DFT results

compound & space group & system & theory & remark & result \\
\hline
InCdGeAsSeCl$_2$ & P$\bar{3}$m1 & - & r²SCAN & - & r2SCAN electron-phonon coupling constant λ at a doping of 0.05 holes per atom 0.77; logarithmic average phonon frequency ω$_{log}$ at 0.05 holes per atom in r2SCAN 8.7 meV; r2SCAN-based critical temperature for superconductivity in anisotropic theory under p-type doping of 0.05 holes per atom 4.1 K; SC transition temperature (r2SCAN, hole-doped, 0.05 h⁺/atom) 4.2 K \\
Rh$_2$Ru$_2$SrB$_4$ & P$\bar{4}$ & - & Meep, on r²SCAN & - & 365 nm extinction ratio as a wire-grid polarizer 31.6 dB; pass-axis transmittance of the wire grid at 365 nm 65 % \\
AlSi$_4$C$_4$N & Cmc2$_1$ & - & r²SCAN & - & formation enthalpy -0.54 eV atom⁻¹ \\
RuCo$_2$VTaHfSrSb$_4$ & R3m & - & PBEsol & - & bulk elastic modulus 109 GPa \\
PtGeSe & P2$_1$3 & - & r²SCAN+rVV10 & - & formation enthalpy -0.60 eV atom⁻¹ \\
PtRb$_2$(111) slab & Fm$\bar{3}$m & - & r²SCAN & - & γ$_{surf}$ 0.17 J m-2 \\
InTlSe$_2$(10$\bar{1}$4) slab & R$\bar{3}$m & - & r²SCAN & - & γ$_{surf}$ 0.22 J m-2 \\
Ga$_2$ZnIr$_2$RuGe$_2$ & Pnn2 & - & HSE06 & - & calculated smallest valence-to-conduction band separation at the same k-point 0.32 eV \\
Y4Si3H4Br4F10 & P-1 & (10-1) surface & r²SCAN & perhaps lowered by a distortion & γ$_{surf}$ 0.37 J m-2 \\
V$_6$MgO$_{15}$ & Cm & - & r²SCAN & - & formation enthalpy -2.56 eV atom⁻¹ \\
Ge2As2Te5 & P3m1 & - & HSE06 & - & calculated smallest valence-to-conduction band separation at the same k-point 0.12 eV \\
Pb$_2$Ba & P6$_3$/mmc & - & r²SCAN & - & shear modulus μ 12 GPa; elastic modulus 31 GPa \\
Mo$_3$HgS$_6$ & P6$_3$22 & - & r²SCAN+rVV10 & - & magnetic moment 0.00 Bohr magnetons per atom \\
Al$_3$Zn$_5$Ag$_3$ & P3m1 & - & r²SCAN & - & bulk elastic modulus 97 GPa \\
CoZn$_7$Te$_8$ & Pmm2 & - & r²SCAN+rVV10 & - & atomic volume 27.8 Å³/atom \\
Mn$_3$Li$_3$Sb$_2$ & Cm & - & r²SCAN & - & atomic volume 17.0 Å³/atom \\